Simulation summary

The reaction Si-H* + FeCp2 → Si-Fe(C5H5)* + CpH (ligand exchange on a hydrogen-ended surface) on Si(100)-(2×1), with one H on each dimer atom (1.18 nm² cell) was studied in r²SCAN+rVV10 (remark: not checked against measurements; its electronic state is in doubt), where its net reaction energy including product desorption, from separated reactants to separated products equals 1.68 eV and its desorption energy of the volatile product equals 0.23 eV. Within DD-PBE0 on r²SCAN geometries, interstitially incorporated Ru in H-containing amorphous SiBCN (8% H) (q = +1, midgap Fermi level, mean over the most stable site in each supercell) (remark: not checked against measurements; the glass is a bond-switching model; the guest binds to a flaw of the glass in some cells; the glass settled further in some cells; charge or spin leaves the guest in some cells) is found to have a formation energy with μ_Ru set to the energy of an isolated Ru atom of -3.92 eV.